Simulation summary

Calculations on the reaction O-H* + Mo(PhEt)2 → O-Mo(PhEt)(PhEt·H)* (Mo(PhEt)2 = bis(ethylbenzene)molybdenum) at a full inhibitor layer of acetic acid (bound by AcOH + OH* → C2H3O2* + H2O; 3.4 per nm²) on OH-terminated amorphous SiO₂ (4.1 OH nm⁻²) (A = 1.45 nm² per cell) with rev-vdW-DF2//r2SCAN+rVV10 (remark: not checked against measurements; a spectator ligand has slipped on or left its metal; one patch of a glass that a learned potential made; the slab has a lower form) yield an energy of the transition state with respect to the separated reactants of 1.36 eV, an Ea from the adsorbed state of 1.92 eV, a transition-state energy difference between the inhibited and uninhibited surfaces (inhibited − uninhibited, each at its best site) of 1.40 eV and a reaction energy from the separated reactants to the adsorbed products of 1.45 eV.